Q: What does r²SCAN give for the (102) surface of Cu4AlSi [Amm2]?
A: The surface energy σ is 1.3 J/m^2.

Q: What does r²SCAN+rVV10 give for the (11-21) face of Ga6LiNaP8Sn2 [No. 156] (remark: may be polar)?
A: The surface energy σ is 1.1 J/m^2.

Task: estimate the r²SCAN result for the (100) face of KNaO14Si4Ta2 [No. 7] (remark: may be polar).
Answer: surface energy σ 0.7 J/m^2

Q: What does r²SCAN+rVV10 give for the (001) face of Ag3PS4 [No. 8]?
A: The surface energy σ is 0.5 J/m^2.

Q: What does r²SCAN give for the (101) face of As4SiSnZn2 [No. 82] (remark: may be polar)?
A: The surface energy σ is 0.8 J/m^2.

Q: What does r²SCAN give for the (01-11) surface of Ni2Be2P [P-3m1] (no spin)?
A: The surface energy σ is 1.0 J/m^2.

Task: estimate the r²SCAN+rVV10 result for the (0001) surface of InZrS3 [P-31m].
Answer: surface energy σ 0.1 J/m^2

Q: What does r²SCAN give for the (105) surface of PtAu4 [I4/mmm]?
A: The surface energy σ is 1.0 J/m^2.

Q: What does r²SCAN+rVV10 give for the (10-2) face of SbTe5 [No. 10]?
A: The surface energy σ is 0.3 J/m^2.

Q: What does r²SCAN give for the (331) surface of Os2TiAl [Fm-3m]?
A: The surface energy σ is 3.0 J/m^2.

Task: estimate the r²SCAN result for the (111) face of magnesium tungsten molybdenum nitride (Mg3W2Mo3N10) [No. 63].
Answer: surface energy σ 1.7 J/m^2

Q: What does r²SCAN+rVV10 give for the (111) face of TaRuBi intermetallic [No. 216] (remark: may be polar)?
A: The surface energy σ is 2.1 J/m^2.

Q: What does r²SCAN give for the (0001) face of CaLi2S4Si4 [No. 164]?
A: The surface energy σ is 0.2 J/m^2.

Q: What does r²SCAN give for the (001) face of barium magnesium platinum oxide (BaMgPt2O6) [No. 63]?
A: The surface energy σ is 0.8 J/m^2.

Q: What does r²SCAN give for the (101) surface of CdSiP2 [I-42d] (remark: perhaps lowered by a distortion)?
A: The surface energy σ is 1.0 J/m^2.

Task: estimate the r²SCAN+rVV10 result for the (10-10) face of F3N [No. 186].
Answer: surface energy σ 0.1 J/m^2